DFT results

r2SCAN predicts that hexagonal PtAg5 (P-6m2, No. 187) has a ρ(300 K) of 3 micro-ohm cm.